{"compound": "ZnO", "space_group": "F-43m", "system": "+1.2% uniaxial strain along [110]", "measured": "unstrained ZnO (P63mc): Poisson's ratio = 0.358 (single crystal), longitudinal speed of sound = 6.33 km/s, transverse speed of sound = 2.73 km/s (303 K); unstrained ZnO (zincite, P63mc): Debye temperature = 410 K (polycrystal, 298 K, from elastic constants, 99% dense)", "method": "DFT (PBEsol)", "Poisson's ratio (Voigt–Reuss–Hill average)": 0.376, "longitudinal wave velocity of the polycrystalline aggregate [km/s]": 5.868, "transverse elastic wave velocity in the polycrystal [km/s]": 2.614, "elastic Debye temperature θD [K]": 385.6}